Simulation summary

unsupported ML h-BN, recoil ejection of N from the surface, kick 50° from the outward normal at a random open azimuth to the N atom, which has 3 N-B bonds to the surface and is outermost, 4.06 nm² cell at 0 K, one trajectory after a recoil of 21.58 eV / r2SCAN molecular dynamics / rise of the N (at 49.57 fs) 3.55 Å